Crystal  Symmetry  Case  Method  Electron work function [eV]
Sc₅Ru₄Rh  No. 123  (110) face, slab thickness = 9.0 Å  PBEsol  4.08